Cu₂At₃ in Imm2, no. 44
functional: r2SCAN+rVV10
spectral width of the hyperbolic regime: 0.00 eV
⟨ε_2^inter⟩ (800–2500 nm): 4.7

Hf(CN2)2 in Pbcn
functional: r2SCAN
elastic constant C11: 253 GPa
elastic constant C12: 132 GPa
elastic constant C13: 78.5 GPa
elastic constant C22: 77.3 GPa
elastic constant C23: 34.5 GPa
elastic constant C33: 65.5 GPa

SrPd2In in Pmma
functional: r2SCAN
CIE 1976 lightness: 80
CIE 1976 a* coordinate: 1
b* (CIELAB color): 4
C*_ab: 4

Au4SnSb3 in Imm2
functional: r2SCAN
total DOS at the Fermi energy calculated with SOC: 0.37 per eV per atom

Gd₄Si₃S₁₂ in P2₁/c, no. 14
functional: r2SCAN shifted to the HSE06 gap
n(0): 2.29
ε_∞: 5.25
n at 589 nm: 2.38
long-wavelength refractive-index anisotropy: 0.026
Δn at 589 nm: 0.032
Abbe number: 19

YbRh₂Si₂ in I4/mmm, no. 139
functional: r2SCAN
DOS(E_F): 0.69 per eV per atom

Sc₅Rh₄Ga in P4/mmm, no. 123
functional: r2SCAN
average volume per atom: 17.0 Å³/atom

CeHf₂MoO₈ in Cmmm, no. 65
functional: r2SCAN+U
mean Bader atomic volume of cerium: 15.5 Å^3
mean Bader atomic volume of hafnium: 10.2 Å^3
mean Bader atomic volume of molybdenum: 10.6 Å^3
mean Bader atomic volume of oxygen: 13.8 Å^3

RbCuPdSe5 in P21/m
functional: r2SCAN
elastic constant C11: 47.5 GPa
elastic constant C12: 21.6 GPa
elastic constant C13: 17.5 GPa
elastic constant C22: 76.0 GPa
elastic constant C23: 9.1 GPa
elastic constant C33: 32.0 GPa

LaTaON2 in P21/c
functional: r2SCAN
ΔE_f: -2.25 eV per atom

BiRh₂Te₃ in P3̄m1, no. 164
functional: r2SCAN+rVV10
average volume per atom: 24.5 Å³/atom

MnV₄S₈ in P6₃/mmc, no. 194
functional: r2SCAN shifted to the HSE06 gap
computed optical absorption onset relative to E_g: 0.16 eV
direct absorption edge (α = 10 μm⁻¹): 1.12 eV
linear absorption coefficient (direct transitions, 589 nm): 22 per μm
maximum theoretical PV efficiency for a 0.5-micrometer-thick absorber (direct absorption only): 25.7 %

Mg₂ZrTiN₄ in P2/m, no. 10
functional: r2SCAN shifted to the HSE06 gap
refractive index at 589 nm normal to the bc plane: 2.90
index of refraction for c-polarized light (589 nm): 3.34
RI at 589 nm (along b): 3.36

Y₄ZnBi in F4̄3m, no. 216
functional: r2SCAN
number of interstitial electrons per formula unit: 0.25

Y₆CO₂N₃ in C2/m, no. 12
functional: r2SCAN
CIE 1976 lightness: 50
CIE 1976 a* coordinate: -1
b* (CIELAB color): 2
C*_ab: 2

La₄Ir₂Sn₃Ge₂ in C2/m, no. 12
functional: r2SCAN
mean Bader atomic volume of lanthanum: 24.3 Å^3
mean Bader atomic volume of iridium: 23.3 Å^3
mean Bader atomic volume of tin: 32.9 Å^3
mean Bader atomic volume of germanium: 20.2 Å^3

Ce₂AtBr₅ in Pm, no. 6
functional: r2SCAN+U
absolute difference between majority- and minority-spin VBM energies: 0.27 eV
spin splitting between the conduction band edges: 0.89 eV

La2Ru2Sn2C in C2/m
functional: r2SCAN
elastic constant C46: 2.1 GPa

Ag₂Hg₇P₈I₆ in C2/m, no. 12
functional: r2SCAN+rVV10
dE_g/dP: 8.4 meV/GPa
computed volume deformation potential of the band gap a_V: -0.45 eV
computed direct-gap volume deformation potential a_V: 0.61 eV
incompressibility K: 53.0 GPa

Rb₃NiO₃ in C2/m, no. 12
functional: r2SCAN+U
distance between the nearest nickel and oxygen atoms: 1.83 Å
distance between the nearest rubidium and oxygen atoms: 2.71 Å

Sr₃Au₂As₄ in C2/m, no. 12
functional: r2SCAN+rVV10
average volume per atom: 25.0 Å³/atom

Cu₆AgZn₁₂ in R3̄, no. 148
functional: r2SCAN
average volume per atom: 13.1 Å³/atom

LaTi(PO₄)₂ in C2, no. 5
functional: r2SCAN+U
absolute value of the nuclear quadrupole coupling constant of titanium: 23.3 MHz
highest nuclear quadrupole resonance frequency of titanium: 4.56 MHz
V_zz(P): 0.88 ×10²¹ V/m²
EFG asymmetry parameter η at the P site: 0.87

V5P2N in Pbam
functional: r2SCAN
remark: metallic, and in good metals electrons carry most of the heat
K/G: 1.85
longitudinal wave velocity: 8.20 km/s
transverse sound velocity: 4.59 km/s
Debye-averaged speed of sound: 5.11 km/s
Debye temp.: 676 K
minimum lattice thermal conductivity: 1.9 W/m-K